Calculated properties

Formula	System	Functional	Wiberg bond order (WBO) of the silicon–fluorine bond to the leaving group	Intrinsic atomic orbital (IAO) charge on the Si center [e]	Charge of the departing F atom in the intrinsic atomic orbital basis [e]
second transition state in the aqueous cleavage of the Si-F bond of Si(OH)3-F by acid hydrolysis with H3O⁺	no further explicit waters, etchant at 1 mol/L, associative path; at this point: Si-F breaks and H transfer	ωB97M-V/SMD//B3LYP-D4	0.26	1.99	-0.55